Simulation summary

crystal	space group	system	experiment	functional	formation enthalpy [eV per atom]
BiHf7Zr8O32	Cmm2	non-spin-polarized	-	DFT (r2SCAN)	-3.55
KV3O8	P21/m	-	-	r2SCAN+rVV10	-2.56
Rb15Ag8Tb8CuCl48	Fmm2	-	-	r2SCAN+rVV10	-2.10
CuAl2-type Mo2B	-	-	formation enthalpy = -106.8 kJ/mol, or -0.369 eV/atom (tetragonal)	DFT (r2SCAN)	-0.33
ZnGa2SnN4	Pmn21	-	-	DFT (r2SCAN)	-0.36
Pm32PN31	Cm	-	-	DFT (r2SCAN)	-1.67
PdSnSi22O48	C2/m	-	-	r2SCAN0	-2.78
LiNb5O8	P21/c	-	-	DFT (r2SCAN)	-2.47
CaCuSe4O10	P-1	-	-	r2SCAN+U+rVV10	-1.21
K2Hg3S4	Pbcn	-	-	r2SCAN+rVV10	-0.70
ordered In0.8Al0.2N	C2221	-	-	DFT (r2SCAN)	-0.36
Ba4Ni4MoO3(PO4)(P2O7)3	P1	-	-	r2SCAN+U	-2.54
Ag2CdSnSe2S2	P2/m	-	-	r2SCAN+rVV10	-0.38
NdYB2N4	R32	-	-	DFT (r2SCAN)	-1.58
ScNiAs	Pnma	-	-	r2SCANh	-1.13
Ho2ScNi2	R-3	-	-	DFT (r2SCAN)	-0.37